First-principles data

We ran HSE06 on V_O-C_O in ferroelectric orthorhombic hafnium oxide (charge -1, spin 1/2, on the O site with 3 Hf at a mean 2.10 Å and the O site with 4 Hf at a mean 2.18 Å, about C1 symmetry, nucleus: O with 3 Hf at 2.05 to 2.17 Å, 3.74 Å from the atom with the most spin) (remark: this charge is never the stable one; the electron may be partly the host's own) and found that its ¹⁷O isotropic hyperfine coupling constant is -9.16 MHz, its ¹⁷O anisotropic HFCC A_aniso (A∥ = A_iso + 2A_aniso) is -2.62 MHz, its electric quadrupole interaction constant eQV_zz/h of O-17 is 1.68 MHz, its η is 0.44, its spin density integrated over the atom's Voronoi cell is 0.041 electrons and its atomic s spin population ρs (PAW sphere) is 0.001 electrons.
We ran LAK on r2SCAN geometries on an O atom (bonded to 1 In and 2 Ga; 3.50 Å from the defect) at interstitial H (charge -1; as a hydroxyl; nearest metals Zn at 2.5 Å, Zn at 2.5 Å, Zn at 2.5 Å, Ga at 3.2 Å and Ga at 3.2 Å) in amorphous In-Ga-Zn-O (In:Ga:Zn = 1:2:1) (remark: such values missed their lab check; a learned potential made the glass; metals trap two of the electrons, and in HSE06 such forms are almost never as stable as charge +1; includes a lasting rearrangement of the glass) and found that its electric quadrupole coupling constant C_Q of the O-17 nucleus is 6.07 MHz.
We ran RPBE//r2SCAN+rVV10 on the reaction Zr(OCH3)* + 3 F* → Zr vacancy + ZrF3(OCH3)(g) at a top Zr atom (originally bonded to already come out onto the surface, 6.4 Å from its site, and has 6 F) on ZrO₂(1̄11) (monoclinic, fluorinated surface, 18.0 F/nm²) (in a rebuilt form of the surface, 1.33 nm² cell) (remark: not checked against measurements; includes a rearrangement of the surface; the surface has many rebuilt forms, and lower ones may exist; the surface is metastable, as it has a lower form) and found that its desorption energy of the etching product is -1.19 eV.
We ran PBE0-D3(BJ)//ωB97X-D3(BJ) on the gas-phase ion-pair formation e⁻ + ZnH(OtBu) → Zn(OtBu)⁺ + H⁻ + e⁻ (remark: not checked against measurements) and found that its thermochemical reaction threshold ΔE(0 K) is 10.69 eV.